Computed values

H-terminated Si(110) except at the reaction site, reaction Si3H8(g) → Si2H5* + SiH3* (dissociative adsorption) at two bonded surface atoms (bare Si and bare Si), 1.25 nm² surface cell by transition-state theory on HSE06-D3(BJ)//r2SCAN+rVV10 (remark: r2SCAN+rVV10 missed its lab check on barriers; a lower path may exist) → log k (base 10, s⁻¹) referenced to the adsorbed state, T = 800 °C 10.5, log k (base 10, s⁻¹) referenced to the adsorbed state, T = 1000 °C 10.8
α-cristobalite SiO₂ cut along the (101) plane and hydroxylated to 4.9 Q³ Si–OH groups per nm², etch step (*O)3Si(OCH3) + HF(g) + H2O(g) → (*O)3SiF + CH3OH(g) + H2O(g) (HF replacing OCH3, with H2O as the proton's relay), 1.63 nm² surface cell by transition-state theory on HSE06-D3(BJ)//r2SCAN+rVV10 with a CCSD(T) cluster correction (remark: r2SCAN+rVV10 missed its lab check on barriers) → decadic logarithm of the barrier-crossing rate constant in s⁻¹ from the adsorbed state at 25 °C -12.4, decadic logarithm of the barrier-crossing rate constant in s⁻¹ from the adsorbed state at 250 °C -2.5, decadic logarithm of the barrier-crossing rate constant in s⁻¹ from the adsorbed state at 600 °C 2.7